Calculated properties

Crystal, Symmetry, Case, Theory, Remark, Result
initially bare 4H-SiC(11-20) slab + 18.6 F nm⁻², -, in-plane supercell area: 1.07 nm2, r2SCAN+rVV10, "a rebuilt layer, which a real surface needn't reach; from a provisional projection", ⟨ICOHP⟩ of intact Si–C back bonds before modification (lifted surface Si bearing 3 added F) -8.88 eV; mean ICOHP per surviving Si–C back bond on the modified surface (lifted surface Si bonded to 3 of the added F atoms) -7.36 eV
In-doped diamond (Fd-3m) with [In] = 2.8×10²¹ cm⁻³ (1.56 at.% on C sites), -, "regularly spaced neutral dopants, constrained to the pristine r2SCAN cell, no SO coupling", HSE06 on r2SCAN geometries, not checked against measurements, spin magnetic moment per dopant atom 1 μ_B; In magnetic moment 0.19 μ_B; magnetic moment on the neighbours of In 0.38 μ_B
Mo3Al, Pm-3n, "dissolved Cu, rich limits set by the pure elements or spontaneous vacancies, ignoring other compounds", PBEsol on r2SCAN geometries, the same calculation in r2SCAN missed its lab check; this route is in doubt, "Q (V_Mo mechanism, equilibrium, Mo-rich, from the most stable site) 7.16 eV; Al-rich equilibrium activation enthalpy of diffusion via V_Mo, with its most stable site as the zero of energy 5.57 eV"
extra Rh atom in organosilicate glass (SiCOH) with one methyl group to three Si, -, "total cell charge +1, mean over cells of the lowest-energy site", r²SCAN, this method missed its lab check; the glass is a bond-switching model, nearest-neighbor distance of Rh 2.21 Å
GaP, F-43m, "Si on P's site at the Ga core of the 90° Shockley partial, Burgers vector 1/6⟨112⟩, line along ⟨110⟩, glide plane (111), core structure: glide set, with the double-period reconstruction, one defect per 15.4 Å of line", HSE06 on r2SCAN geometries, "the same calculation in r2SCAN missed its lab check in Si; only the best place tried, as it's hardly bound or is repelled; includes the potential of a charged line, which depends on the cell", "defect–dislocation binding energy at midgap E_F, q = +1 at the core and q = -1 in the bulk, positive for attraction 0.26 eV"
Mg in place of Hf at the 180° domain wall on (100) in polar orthorhombic (Pca21) HfO2, -, "with the tetragonal pattern kept and the polar layers in register, charge -2, defect at (0, 0, 0) of the non-polar parent's cell, one defect per 51 Å² of wall", r2SCAN+rVV10, "not checked against measurements; the fixed cell favours places midway through a step; uncorrected for its images' field, which can attract the wall", "E_bind (defect–wall, positive when attractive) 0.020 eV"
gaseous SO2H2, -, name: dihydridodioxosulfur, binary-encounter-Bethe (BEB) theory on Hartree-Fock orbitals with an ωB97M-V threshold, this method missed its lab check, total electron ionization (EI) cross-section maximum 5.83 Å²
"(010) face of orthorhombic NiSi (Pnma, b shortest), initially bare, with oxygen adsorbed at an areal density of 21.3 atoms nm⁻²", -, "reaction H2O(g) → O(surface) + H2(g), in-plane supercell area: 1.13 nm2", RPBE//r2SCAN+rVV10, "not checked against measurements; a rebuilt layer, which a real surface needn't reach; the starting surface has a lower form", mean reaction energy between zero coverage and this coverage -1.04 eV